compound & symmetry & case & method & DOS within ~0.2 eV of E$_{F}$ [states/eV per atom] \\
\hline
WPd$_{2}$Ag & #123 & (110) slab, 7.9 Å thick film & r2SCAN & 0.543 \\
SnSi$_{3}$CGe$_{3}$ & #160 & (11$\bar{2}$0) slab, 9.6 Å thick film & PBEsol & 0.260 \\